Calculated properties

DFT-PBE predicts that CsLaRu4Ge4 (P4/mmm) has a density of 7.06 g/cm³, a formation energy with respect to competing phases of 82 meV/atom, an atomisation energy per atom of 5.05 eV per atom and a N(EF) of 0.78 per eV per atom.
DFT-r2SCAN predicts that orthorhombic TiAs₂ (Pnnm) has a density of 6.36 g/cm³, a formation energy with respect to competing phases of 11 meV/atom, an atomisation energy per atom of 4.17 eV per atom and a N(EF) of 0.18 per eV per atom.
DFT-r2SCAN gives orthorhombic W₂AlB₄ (Immm) a density of 10.98 g/cm³, a formation energy with respect to competing phases of 145 meV/atom, an atomisation energy per atom of 6.51 eV per atom and a N(EF) of 0.20 per eV per atom.
DFT-r2SCAN predicts that LaNiSb (P63/mmc) has a density of 7.42 g/cm³, a formation energy with respect to competing phases of 55 meV/atom, an atomisation energy per atom of 4.68 eV per atom and a N(EF) of 0.34 per eV per atom.
DFT-r2SCAN predicts that RbLiWO4 (I-4) has a density of 4.33 g/cm³, a formation energy with respect to competing phases of -12 meV/atom and an atomisation energy per atom of 5.50 eV per atom.
DFT-r2SCAN predicts that orthorhombic LiSbO₃ (Fddd) has a density of 5.07 g/cm³, a formation energy with respect to competing phases of 18 meV/atom and an atomisation energy per atom of 4.36 eV per atom.
DFT-r2SCAN gives monoclinic Ni₉Sb₄As₆ (P2₁/m) a density of 8.04 g/cm³, a formation energy with respect to competing phases of 41 meV/atom, an atomisation energy per atom of 3.88 eV per atom and a N(EF) of 0.48 per eV per atom.
DFT-r2SCAN gives orthorhombic Rb₂Li₃GaO₄ (Ibam) a density of 4.00 g/cm³, a formation energy with respect to competing phases of -33 meV/atom and an atomisation energy per atom of 3.98 eV per atom.